Calculations on YHS2 in Pmn2_1 with r2SCAN+D3(BJ) yield a cell volume per atom of 21.4 Å^3/atom.
With SevenNet-l3i5 (machine-learned potential), we obtain for pyrite-type SiN2 ([111] axis strained uniaxially by +2%) a cell volume per atom of 7.6 Å^3/atom.
With PET-MAD-S 1.6 (machine-learned potential), we obtain for YTiSb in P4/nmm a cell volume per atom of 23.5 Å^3/atom.
With r2SCAN+SOC, we obtain for Nb2WSi6 in C222 a cell volume per atom of 14.1 Å^3/atom.